Q: What does ωB97X-D3(BJ) give for the MoCl$_5$ + Si$_2$H$_6$ → MoHCl$_4$ + SiH$_3$SiH$_2$Cl ligand-exchange transition state in the gas phase (doublet path)?
A: The Si-Cl distance (forming bond) is 2.49 Å and the Si-Cl Mayer bond order (forming bond) is 0.45.

Q: What does RPBE + defect scattering theory give for B$_{i}$ in copper in Fm-3m, no. 225?
A: The residual resistivity in the dilute limit is 4.79 μΩ cm per at.%.

Task: estimate the r2SCAN molecular dynamics result for the recoil ejection of GeH2 from the surface of Si0.5Ge0.5(100)-(2×1), with one H on each dimer atom, then modified (added HF: 2.4 per nm²) (kick along the outward normal to the group GeH2 as a whole, which has 1 Ge-Si and 1 Ge-Ge bonds to the surface and whose Ge lies 2.98 Å below the highest atom, 1.22 nm² cell at 0 K, one trajectory after a recoil of 5.64 eV).
Answer: gain in potential energy (at 14.8 fs) 0.86 eV, gain in potential energy (at 29.8 fs) 2.15 eV, gain in potential energy (at 49.3 fs) 3.45 eV, gain in potential energy (at 80.8 fs) 4.27 eV, gain in potential energy (at 137.8 fs) 4.61 eV and gain in potential energy (at 223.3 fs) 4.63 eV

Task: estimate the r2SCAN meta-GGA result for Mg segregant at the Ti-terminated Cu(111)/TiN(111) coincidence interface (most stable interstitial site, one solute atom per 0.66 nm², matched at 4:3 surface cells, rotated by 30°, TiN strained by -2.4% and -2.4%) (remark: not checked against measurements; an idealized interface, with no sites tried inside the TiN).
Answer: segregation energy from a substitutional site in bulk Cu (negative if bound) 1.38 eV

Q: What does ωB97M-V/C-PCM//B3LYP-D4 give for the breaking of the germanium-germanium bond in Ge(GeH$_3$)$_3$-GeH$_3$ (a molecular model of germanium) by the OH⁻ ion in water (3 further explicit waters, etchant at 1 mol/L, direct path with no adduct) (remark: this method missed its lab check; the change with temperature is unreliable; ωB97M-V's barriers for Ge and SiGe are far above those from measured etch rates)?
A: The log10 of the Eyring rate per bond in s⁻¹ (80 °C, 1 mol/L of etchant) is -5.7.

Q: What does transition-state theory on rev-vdW-DF2//r2SCAN+rVV10 give for the reaction [C4H6O]H* + RuO4 → [C4H6O]ORuO2(OH)* at a full inhibitor layer of butanal (bound by butanal → C4H7O* + ½ H2; 3.8 per nm²) on bare (0001) face of ruthenium (1.57 nm² cell, gas at 10 Pa) (remark: not checked against measurements; its electronic state is in doubt; the adsorbed precursor is ionized, so this holds only at about one per cell; with estimated vibrations)?
A: The log10 of the net rate per site in s⁻¹, ignoring competing reactions (150 °C) is 3.4, the log10 of the net rate per site in s⁻¹, ignoring competing reactions (250 °C) is 2.8 and the log10 of the net rate per site in s⁻¹, ignoring competing reactions (350 °C) is 2.0.

Task: estimate the a collision-limit estimate on ωB97M(2)//PBE0-D3(BJ) result for the gas-phase reaction Si(NH2)3(NMe2) → Si(NH2)2(NMe2) + NH2 (remark: not checked against measurements).
Answer: log10 of an upper bound on the high-pressure rate constant in s⁻¹ (200 °C) -32.9, log10 of an upper bound on the high-pressure rate constant in s⁻¹ (300 °C) -23.8 and log10 of an upper bound on the high-pressure rate constant in s⁻¹ (400 °C) -17.4

Q: What does DD-PBE0 on HSE06 geometries give for V$_{O}$–V$_{O}$ in m-hafnium dioxide (charge -1, spin 1/2, on the O site with 4 Hf at a mean 2.20 Å and the O site with 4 Hf at a mean 2.20 Å, about Ci symmetry, nucleus: O with 3 Hf at 2.03 to 2.11 Å, 3.6 Å from the atom with the most spin, mean of 2 alike)?
A: The isotropic ¹⁷O hyperfine coupling a is -5.24 MHz, the axial ¹⁷O hyperfine coupling b (A∥ = a + 2b) is -1.88 MHz, the quadrupole coupling eQVzz/h of ¹⁷O is 0.80 MHz and the net spin on the atom (in its Voronoi cell) is 0.033 electrons.